Simulation summary

formula, symmetry, system, theory, remark, ionisation energy of the most stable surface (DD-RSH-CAM) [eV], electron affinity (EA) from the DD-RSH-CAM hybrid functional [eV]
K12SiTe3F10, Im-3m, (110) surface, "DD-RSH-CAM, as a correction to r²SCAN", -, 3.66, -1.26
ordered Ba0.5Sr0.5AlGeN3(110) surface, Pmc2_1, -, "DD-RSH-CAM, as a correction to r²SCAN", about 0.9 eV more on a face of like energy, 3.39, -0.43